Simulation summary

Calculations on PtAgRu6 (space group P2/m) with LDA (VWN) yield a density of states within about 0.2 eV of the Fermi level of 0.919 states/eV per atom.

Calculations on TaNiB (space group Cmcm, orthorhombic) (P = 2 GPa) with BEEF-vdW yield a volume of 11.2 Å³/atom.